DFT results

According to DFT-HSE06, In on P's site near the interface of pseudomorphic In0.5Ga0.5As on InP(001) (5.2 Å into the InP from interface 1, at a site bonded to 4 In) (remark: one site in one model; not converged with the cell's size; this method missed its lab check) has a spacing of the (q/q−1) and (q+1/q) charge transition levels, U_eff = ε(q/q−1) − ε(q+1/q), at q = +1 of 0.35 eV. According to HISS, a missing As atom near the interface of Al2O3 on In0.5Ga0.5As(001) terminated by cations (7.9 Å into the In0.5Ga0.5As from interface 1, the upper cation-terminated (001) face of In0.5Ga0.5As against Al2O3, at a site bonded to 2 Ga + 2 In) (remark: one site in one model; the defect moves or rebonds away from this site; not converged with the cell's size; the same calculation in HSE06 missed its lab check) has a spacing of the (q/q−1) and (q+1/q) charge transition levels, U_eff = ε(q/q−1) − ε(q+1/q), at q = -2 of -0.25 eV. According to DFT-HSE06, interstitial H near the interface of GeO2 on Ge(111) (1.5 Å into the amorphous GeO2 from interface 1, bonded to 1 O at charge +1, bonded to 1 O at charge -1) (remark: one site in one model; the H stays a proton, with its electrons on the stack's own atoms; this method missed its lab check) has a spacing of the (q/q−1) and (q+1/q) charge transition levels, U_eff = ε(q/q−1) − ε(q+1/q), at q = 0 of 0.07 eV. At the DFT-HSE06 level, interstitial H near the interface of SiO2 on the polar faces of 4H-SiC (3.1 Å into the amorphous SiO2 from interface 2, the C face, (000-1), of 4H-SiC against SiO2, bonded to 1 O at charge +1, bonded to 1 O at charge -1) (remark: one site in one model; its rebonding leaves an atom further out short of a bond; the H stays a proton, with its electrons on the stack's own atoms; this method missed its lab check) shows a spacing of the (q/q−1) and (q+1/q) charge transition levels, U_eff = ε(q/q−1) − ε(q+1/q), at q = 0 of 1.74 eV. According to DFT-r2SCAN, the N-for-O substitution in amorphous In-Zn oxide with 5 In to every 1 Zn (mean over sites) (remark: a learned potential made the glass; not checked against measurements, and a related check on crystals missed; a single hole may be bound too weakly) has an effective U parameter (correlation energy) of 0.17 eV. According to DFT-r2SCAN, an O vacancy near the interface of SiO2 on strain-relaxed Si0.25Ge0.75(001) (0.0 Å into the amorphous SiO2 from interface 1, at a site bonded to 2 Si) (remark: one site in one model; the same calculation in HSE06 missed its lab check) has a spacing of the (q/q−1) and (q+1/q) charge transition levels, U_eff = ε(q/q−1) − ε(q+1/q), at q = -1 of -2.17 eV. According to TASK, interstitial Ga near the interface of amorphous Al2O3 on amorphous InGaZn4O7 (0.2 Å into the amorphous Al2O3 from interface 1, bonded to 4 O at charge +3, bonded to 3 O + 2 Zn at charge +1) (remark: one site in one model; includes a wider rearrangement of the stack; the defect moves or rebonds away from this site; not converged with the cell's size; its depth differs with its charge; the same calculation in HSE06 missed its lab check) has a spacing of the (q/q−1) and (q+1/q) charge transition levels, U_eff = ε(q/q−1) − ε(q+1/q), at q = +2 of -1.38 eV. At the DD-PBE0 level, the N-for-O substitution in amorphous Ga-Zn oxide with 1 Ga to every 2 Zn (at an O site originally bonded to Ga at 1.89 Å, Ga at 1.95 Å, Zn at 2.09 Å, Zn at 2.15 Å) (remark: a learned potential made the glass; not checked against measurements, and a related check on crystals missed; a single hole may be bound too weakly; one site in one model; may include the glass's own relaxation) shows an effective U parameter (correlation energy) of -0.53 eV.